Simulation summary

| formula | space group | functional | resistivity times mean free path along worst axis [×10⁻¹⁶ Ω m²] |
|---|---|---|---|
| YPd4Au5 | C2/m | r2SCAN | 24.2 |
| Mg12RuIn6 | R-3 | r2SCAN | 22.6 |
| Ti3Ta3Pt2 | Pmm2 | r2SCAN | 23.3 |
| intermetallic MgHf$_{2}$Zr$_{6}$ | P$\bar{6}$m2 | r2SCAN | 41.4 |
| Y$_{5}$AlS$_{4}$ (yttrium aluminum sulfide) | I4/m | r2SCAN | 26.6 |
| C1 Hf4 N1 | I4$_{1}$md | r2SCAN | 18.9 |
| Sc2Pd9Zn | P4/mmm | r2SCAN | 20.2 |
| intermetallic RhCu$_{6}$Au$_{2}$ | P6/mmm | r2SCAN | 16.7 |